Simulation summary

MgBeSe2 (P-4m2)
functional: LDA
remark: doubtful: the cell and its end members may not have kept one structure
enthalpy of mixing ΔH$_{mix}$ from the F$\bar{4}$3m end members MgSe and BeSe: 71.78 meV per atom